Computed values

PdAuSb2 (space group P-3m1), at 2 GPa by SevenNet-l3i5 (machine-learned potential) → volume 22.2 Å³ per atom
C9H5F3MoO3 (space group P1, no. 1), at 4 GPa by LDA (remark: doubtful) → hole eff. mass (directional harmonic avg.) 5.742 m_e
O (space group C2/m), at 3 GPa by r2SCAN (remark: doubtful) → hole eff. mass (directional harmonic avg.) 2.240 m_e
FeCoRuGe (space group P3m1), P3m1 order with 67% unlike pairs by N12 → electronic density of states near the Fermi level (within about 0.4 eV) 1.001 states/eV per atom, degree of spin polarisation around EF -47.72 %, maximum spin magnetic moment on a single atom 2.740 Bohr magnetons
TiW2S2Se4 (space group P3m1, no. 156) by HSE06+D3(BJ) (remark: doubtful: it includes the strain energy of another functional's geometry) → E_form -0.86 eV per atom
MoAgP2S6 (space group P2/c, no. 13) by TASK → electronic density of states near the Fermi level (within about 0.4 eV) 0.160 states/eV per atom
SnFe6Ge (space group P4/mmm, no. 123) by MACE-MPA-0 (machine-learned potential) (remark: without LO-TO splitting) → top zone-centre optical mode 237 cm^-1
Sc4Sb3Se (space group Pmm2) by mBEEF → calculated energy gap 0.00 eV